Compound, Symmetry, Method, Result
S4Sc3, "I4/mmm, tetragonal", "r²SCAN+rVV10, for its lowest face", surface energy 0.68 J/m²; work function 3.73 eV
Ra3GaN3, Cmcm, r2SCAN, formation energy -0.44 eV per atom